Calculated properties

Crystal & Space group & Method & Reflectivity (450 nm) [%] & Reflectivity (550 nm) [%] & Reflectivity (633 nm) [%] & Reflectivity (650 nm) [%] \\
\hline
Y$_2$Ni$_4$GeP$_3$ & P4mm & r²SCAN & 42 & 44 & 47 & 49 \\
YNi$_2$Rh$_3$ & P6/mmm & r²SCAN & 65 & 67 & 69 & 69 \\
Ca$_2$ZnGe$_3$ & Pmm2 & r²SCAN & 51 & 40 & 34 & 34 \\
Ba$_2$ZnInN & P2$_1$/m & r2SCAN+rVV10 & 33 & 44 & 34 & 33 \\
La$_2$Rh$_2$Al & Immm & r²SCAN & 50 & 47 & 48 & 49 \\
YZnAl$_3$ & I4mm & r²SCAN & 58 & 59 & 59 & 59 \\
MnCo$_2$Zn$_2$ & R$\bar{3}$m & r²SCAN & 52 & 49 & 47 & 47 \\
NaTeBr4 & Cccm & r2SCAN+rVV10 & 30 & 32 & 47 & 50 \\
TaPd3Pt4 & I4/mmm & r²SCAN & 58 & 62 & 64 & 66 \\
Ni7AlSi2 & I4/mmm & r²SCAN & 50 & 60 & 64 & 65 \\
ordered Ba$_{0.5}$Ca$_{0.5}$Au & P4/mmm & r²SCAN & 32 & 28 & 49 & 52 \\
Ca$_2$Ni$_4$GeSi & P$\bar{3}$m1 & r²SCAN & 51 & 42 & 51 & 52 \\
CaNiGe$_2$Si & I4mm & r²SCAN & 57 & 52 & 51 & 52 \\
Sr$_2$ZnAl$_3$ & Cm & r²SCAN & 58 & 59 & 57 & 55 \\
MgPd$_2$Al$_9$ & I4$_1$/amd & r²SCAN & 71 & 73 & 73 & 73 \\
Pd$_4$PtCu$_5$ & P4/mmm & r²SCAN & 57 & 61 & 63 & 63 \\